non-crystalline Si–N–O (40 at.% Si, 40 at.% N and 20 at.% O), carbon substitutional on silicon (CSi); HSE06 (remark: this method failed its lab check in oxides; a learned potential made the glass); σ of ε(0/-1) − E_VBM over sites: 0.66 eV; σ of ε(-1/-2) − E_VBM over sites: 0.63 eV; σ of ε(0/-2) − E_VBM over sites: 0.43 eV
non-crystalline Al–O (40 at.% Al and 60 at.% O), iron substitutional on aluminum (FeAl); HSE06 (remark: this method failed its lab check; a learned potential made the glass; often metastable); σ of ε(-1/-2) − E_VBM over sites: 0.17 eV
non-crystalline Si–N–O (36.4 at.% Si, 18.2 at.% N and 45.5 at.% O), lithium interstitial defect (Li_i); HSE06 (remark: this method failed its lab check in oxides; a learned potential made the glass; HSE06 spreads holes too much in silica; the carrier often lies away from the defect); σ of ε(+1/0) − E_VBM over sites: 0.91 eV
non-crystalline In–Ga–Zn–O (14.3 at.% In, 14.3 at.% Ga, 14.3 at.% Zn and 57.1 at.% O), lithium substitutional on zinc (LiZn); HSE06 (remark: this method failed its lab check; a learned potential made the glass); σ of ε(0/-1) − E_VBM over sites: 0.17 eV